First-principles data

- Fd-3m CoAl2O4(100) on Fm-3m LiF(100): r²SCAN+rVV10 with HSE06 band edges valence band offset E$_v$(CoAl$_2$O$_4$) − E$_v$(LiF) 2.03 eV, conduction band offset E$_c$(CoAl$_2$O$_4$) − E$_c$(LiF) -4.73 eV